Simulation summary

Crystal & Space group & System & Functional & Remark & Formation energy [eV] \\
\hline
Ag3 Mg4 Sn1 & R$\bar{3}$m, No. 166 & neutral Ag-on-Mg antisite defect (AgMg) (next to 7 Ag, 6 Mg and 1 Sn), 32-atom cell, μ$_{i}$ = μ$_{i}$(pure element) & DFT-HSE06 & doubtful: it includes the strain energy of another functional's geometry & 0.30 \\
Cu3 Ni1 & P4/mmm, No. 123 & neutral Ni vacancy (VNi), 32-atom host supercell, Ni-rich regime & DFT-PBEsol & - & 1.41 \\
Mo1 Se8 Ta1 W2 & Cm, No. 8 & neutral W vacancy (VW) (site 1 of 2), 24-atom cell, μ$_{i}$ = μ$_{i}$(pure element) & HSE06+D3(BJ) & doubtful: it includes the strain energy of another functional's geometry & 5.37 \\
ordered GeSe$_{0.25}$Te$_{0.75}$ & Cm, No. 8 & neutral Te self-interstitial (Te$_{\mathrm{i}}$), 24-atom cell, μ$_{i}$ = μ$_{i}$(pure element) & DFT-PBEsol & - & 2.64 \\
Cs4 Hg1 P2 & R$\bar{3}$m, No. 166 & neutral Hg-on-P antisite defect (HgP), 28-atom cell, μ$_{i}$ = μ$_{i}$(pure element) & DFT (LDA) & doubtful: it includes the strain energy of another functional's geometry & 1.19 \\
Rb4KF5 & Immm & neutral F interstitial, 30-atom cell, from the pure elements & DFT (LDA) & doubtful: it includes the strain energy of another functional's geometry & -0.13 \\
C2 Ge1 P1 Ti4 & P$\bar{6}$m2, No. 187 & neutral Ti vacancy (VTi) (site 1 of 2), 32-atom cell, μ$_{i}$ = μ$_{i}$(pure element) & DFT-r2SCAN & - & 5.65 \\
Ge3 Si4 Sn5 & Pm, No. 6 & neutral Sn vacancy (VSn) (site 2 of 5), 24-atom cell, μ$_{i}$ = μ$_{i}$(pure element) & DFT-HSE06 & doubtful: it includes the strain energy of another functional's geometry & 2.14 \\
ordered In$_{0.25}$Ga$_{0.5}$Al$_{0.25}$As & C2/m, No. 12 & neutral In vacancy (VIn), 32-atom cell, μ$_{i}$ = μ$_{i}$(pure element) & DFT-HSE06 & doubtful: it includes the strain energy of another functional's geometry & 0.97 \\
Fe1 Ni1 Pd2 & P2/m, No. 10 & neutral Ni-on-Pd antisite defect (NiPd) (next to 2 Fe, 4 Ni and 6 Pd), 32-atom cell, μ$_{i}$ = μ$_{i}$(pure element) & DFT (LDA) & doubtful: it includes the strain energy of another functional's geometry & 0.29 \\
ordered CdS$_{0.2}$Se$_{0.2}$Te$_{0.6}$ & Cm, No. 8 & neutral Cd vacancy (VCd) (next to 1 Se and 3 Te), 30-atom cell, μ$_{i}$ = μ$_{i}$(pure element) & DFT-r2SCAN & - & 2.79 \\
Al3 As5 In3 Sb1 & P3m1, No. 156 & neutral Al vacancy (VAl) (next to 1 As and 3 Sb), 36-atom cell, μ$_{i}$ = μ$_{i}$(pure element) & vdW-DF-C09 & doubtful: it includes the strain energy of another functional's geometry & 2.19 \\
Ir1 O4 Ru1 & I4$_{1}$md, No. 109 & neutral Ru vacancy (VRu), 24-atom cell, μ$_{i}$ = μ$_{i}$(pure element) & SevenNet-0 (machine-learned potential) & - & 3.50 \\
Cd1 Se1 Te2 Zn2 & C222, No. 21 & neutral Se vacancy (VSe), 24-atom cell, μ$_{i}$ = μ$_{i}$(pure element) & DFT-r2SCAN & - & 3.69 \\
C3 P1 Zr4 & R$\bar{3}$m, No. 166 & neutral N in an interstitial position (N$_{\mathrm{i}}$), 32-atom cell, μ$_{i}$ = μ$_{i}$(pure element) & vdW-DF3-opt1 & doubtful: it includes the strain energy of another functional's geometry & 1.35 \\
Cs2 Te3 & Immm, No. 71 & neutral Cs self-interstitial (Cs$_{\mathrm{i}}$), 35-atom host supercell, Cs-rich regime & r2SCAN+rVV10 & doubtful: it includes the strain energy of another functional's geometry & 0.14 \\
Nb2 S8 Ta1 W1 & Imm2, No. 44 & neutral S vacancy (VS) (site 1 of 4), 24-atom cell, μ$_{i}$ = μ$_{i}$(pure element) & r2SCAN+D3(BJ) & - & 3.62 \\
Mg1 Pd1 Pt6 & Fm$\bar{3}$m, No. 225 & neutral Pt vacancy (VPt), 32-atom cell, μ$_{i}$ = μ$_{i}$(pure element) & DFT-HSE06 & doubtful: it includes the strain energy of another functional's geometry & 1.72 \\
Al9 Cu4 Pt2 & R3, No. 146 & neutral Al vacancy (VAl) (site 4 of 5), 30-atom cell, μ$_{i}$ = μ$_{i}$(pure element) & DFT-HSE06 & doubtful: it includes the strain energy of another functional's geometry & 1.25 \\
Ag1 Ir1 Ru6 & P4/mmm, No. 123 & neutral Ru-on-Ag antisite defect (RuAg), 32-atom cell, μ$_{i}$ = μ$_{i}$(pure element) & r2SCAN+SOC & doubtful: it includes the strain energy of another functional's geometry & -2.02 \\
TiPt3SSe7 & Cm & neutral Pt vacancy (site 1 of 3), 24-atom cell, from the pure elements & HSE06+D3(BJ) & doubtful: it includes the strain energy of another functional's geometry & 3.81 \\
Mg2 N1 Sn1 Y1 & P4/mmm, No. 123 & neutral Sn-on-Mg antisite defect (SnMg), 30-atom cell, μ$_{i}$ = μ$_{i}$(pure element) & AM05 & doubtful: it includes the strain energy of another functional's geometry & 1.86 \\
Ba1 Bi1 Hg1 Na1 & F$\bar{4}$3m, No. 216 & neutral Na-on-Ba antisite defect (NaBa), 32-atom cell, μ$_{i}$ = μ$_{i}$(pure element) & DFT-PBEsol & - & 1.73 \\
Ge1 Ti2 & P4/nmm, No. 129 & neutral H in an interstitial position (H$_{\mathrm{i}}$), 24-atom host supercell, Ti-rich regime & PET-OMat-S (machine-learned potential) & - & -0.65 \\